tetragonal WMo2Co2 (I4mm), (110) face, 10.9 Å thick layer; EAM (force field); surface formation energy: 2.15 J m⁻²
Ta3C2 (R-3c); PET-OMat-S (machine-learned potential); modulus of rigidity (Hill average): 128.4 GPa; polycrystalline Young's modulus (Hill): 333.1 GPa; second-order elastic constant C11: 424.6 GPa; second-order elastic constant C12: 179.1 GPa; second-order elastic constant C13: 203.2 GPa; second-order elastic constant C33: 444.8 GPa
diamond cubic Sn, Fe(Sn), 3.12% Fe substitution; HSE06; electronic density of states near the Fermi level (within about 0.4 eV): 0.142 states/eV per atom; maximum site-projected spin moment: 3.684 Bohr magnetons
tetragonal TaPt12In3 (P4/mmm), Ge(In) (site 1 of 2), substitution level 1/6; r²SCAN+SOC; electronic density of states near the Fermi level (within about 0.4 eV): 0.423 states/eV per atom
tetragonal CrTaC2 (P4/mmm); GGA-PBEsol; second-order elastic constant C12: 207.2 GPa; second-order elastic constant C13: 101.5 GPa; second-order elastic constant C33: 628.2 GPa; second-order elastic constant C44: 151.9 GPa; maximum site-projected spin moment: 1.850 Bohr magnetons; Poisson's ratio (Voigt–Reuss–Hill average): 0.226
rhombohedral Na4BaAs2 (R-3m), (10-11) face, 12.8 Å thick layer; GGA-PBEsol; work function φ: 2.10 eV
tetragonal Ag2ZnSiTe4 (I-42m), Ga(Si), substitution level 1/5; rev-vdW-DF2 (remark: doubtful); ΔE_sub: -0.89 eV
orthorhombic NaHgPO4 (Cmcm), As(O) (site 2 of 2), substitution level 1/16; GGA-PBEsol; ΔE_sub: 5.01 eV
trigonal Li2TeCl6 (P-31m), ultrathin sheet, 1-layer slab; HSE06+D3; electron affinity: 4.02 eV
tetragonal V2MoCr (P4/mmm), Va(Cr)^{0}, 32-atom simulation cell, with respect to the elemental phases; GGA-PBEsol; ΔEf: 3.19 eV
orthorhombic Ca10InHg5 (Cmme), dopants on mutually distant sites; r²SCAN+SOC (remark: doubtful: it includes the strain energy of another functional's geometry); E_int of the pair (< 0 for attraction): -0.014 eV
tetragonal ScZr3Rh12 (P4/mmm), W(Zr) (site 2 of 2), substitution level 1/6; r²SCAN; unit-cell edge length a: 3.907 Å; c-axis lattice parameter: 15.65 Å; avg. dopant–NN distance (12 neighbors): 2.715 Å; volume change per atom: -0.976 %